DFT results

optB88-vdW run on Nb10Ga3Sn3 in P1, neutral Ga vacancy (VGa) (next to 2 Ga and 8 Nb), 32-atom host supercell finished: density of states within about 0.4 eV of the Fermi level = 0.700 states/eV per atom
DFT-PBEsol run on In4AlAs3Sb2 in R3m, (11-20) surface, 8.7 Å film finished: electron affinity = 4.0 eV
MVS run on stishovite (SiO2) in P42/mnm, (101) surface, 9.0 Å film finished: ionization potential = 7.4 eV [experiment: SiO2 (amorphous): ionisation energy = 9.4 eV]
DFT-PBEsol run on MgSnCoF6 in P312, (11-20) surface, 5.3 Å film finished: electron affinity = 4.6 eV